formula & system & method & remark & result \\
\hline
α-cristobalite SiO2(101) with 4.9 F per nm² & ligand transfer F* + BBr3 → Br* + BFBr2, which hands Br to a top Si atom (originally bonded to 3 O and 1 F), 1.63 nm² cell & transition-state theory on r²SCAN+rVV10 & this method missed its lab check on barriers & log10 of the rate per vacant site in s⁻¹ for barrier crossing from the gas phase, 1 Torr and 150 °C -12.8; log10 of the rate per vacant site in s⁻¹ for barrier crossing from the gas phase, 1 Torr and 250 °C -10.3; log10 of the rate per vacant site in s⁻¹ for barrier crossing from the gas phase, 1 Torr and 350 °C -8.5; lg(k/s⁻¹) at 150 °C, reactant already adsorbed -5.0; lg(k/s⁻¹) at 250 °C, reactant already adsorbed -1.8; lg(k/s⁻¹) at 350 °C, reactant already adsorbed 0.4 \\
Cl-covered Si(001)-2×1 with rebonded SB steps & reaction Ge2H6(g) + Cl* → GeH3* + GeH3Cl(g) (exchange with a surface group; the two bonds swap partners) at a surface Si atom that is rebonded to a step, 4.73 nm² cell & transition-state theory on HSE06-D3(BJ)//r²SCAN+rVV10 & not checked against measurements & log₁₀ of the rate of crossing the barrier from the gas, per free site, in s⁻¹, at p = 1 Torr and T = 400 °C -12.3; log₁₀ of the rate of crossing the barrier from the gas, per free site, in s⁻¹, at p = 1 Torr and T = 600 °C -9.1; log₁₀ of the rate of crossing the barrier from the gas, per free site, in s⁻¹, at p = 1 Torr and T = 800 °C -7.0; log₁₀ of the rate of crossing the barrier from the gas, per free site, in s⁻¹, at p = 1 Torr and T = 1000 °C -5.6; common logarithm of the rate constant in s⁻¹ for the adsorbed reactant to cross the barrier at 400 °C -4.2; common logarithm of the rate constant in s⁻¹ for the adsorbed reactant to cross the barrier at 600 °C -0.5 \\
Si(001)-(2×1):Cl & reaction AsH3(g) + Cl* → AsH2* + HCl(g) (exchange with a surface group; the two bonds swap partners) at a surface Ge atom next to Si, 2.36 nm² cell & transition-state theory on HSE06-D3(BJ)//r²SCAN+rVV10 with a ωB97M-V cluster correction & not checked against measurements & base-10 logarithm of the forward reaction rate (s⁻¹ per vacant site) for the gaseous reactant at 1 Torr and 400 °C -3.6; base-10 logarithm of the forward reaction rate (s⁻¹ per vacant site) for the gaseous reactant at 1 Torr and 600 °C -2.1; base-10 logarithm of the forward reaction rate (s⁻¹ per vacant site) for the gaseous reactant at 1 Torr and 800 °C -1.1; base-10 logarithm of the forward reaction rate (s⁻¹ per vacant site) for the gaseous reactant at 1 Torr and 1000 °C -0.4 \\
bare Si0.75Ge0.25(001)-2×1 surface, epitaxially strained to silicon (−1.0%) & reaction Si2H6(g) → Si2H5* + H* (dissociative adsorption) at the two atoms of one dimer (bare Si and bare Si), 2.36 nm² cell & transition-state theory on r²SCAN+rVV10 & this method missed its lab check on barriers; one random arrangement of the alloy & log₁₀ of the rate of crossing the barrier from the gas, per free site, in s⁻¹, at p = 1 Torr and T = 400 °C 3.8; log₁₀ of the rate of crossing the barrier from the gas, per free site, in s⁻¹, at p = 1 Torr and T = 600 °C 3.2; log₁₀ of the rate of crossing the barrier from the gas, per free site, in s⁻¹, at p = 1 Torr and T = 800 °C 2.9; log₁₀ of the rate of crossing the barrier from the gas, per free site, in s⁻¹, at p = 1 Torr and T = 1000 °C 2.7; common logarithm of the rate constant in s⁻¹ for the adsorbed reactant to cross the barrier at 400 °C 10.5; common logarithm of the rate constant in s⁻¹ for the adsorbed reactant to cross the barrier at 600 °C 10.7 \\
4H-SiC(11-20) with all other sites capped by H & reaction SiH4(g) → SiH3* + H* (dissociative adsorption; SiH3 goes to the C atom and H to the Si atom) at two bonded surface atoms (bare Si and bare C), 1.07 nm² cell & transition-state theory on rev-vdW-DF2//r²SCAN+rVV10 & r2SCAN+rVV10 missed its lab check on barriers & log₁₀ of the rate of crossing the barrier from the gas, per free site, in s⁻¹, at p = 1 Torr and T = 1100 °C 2.7; log₁₀ of the rate of crossing the barrier from the gas, per free site, in s⁻¹, at p = 1 Torr and T = 1350 °C 2.7; log₁₀ of the rate of crossing the barrier from the gas, per free site, in s⁻¹, at p = 1 Torr and T = 1600 °C 2.8 \\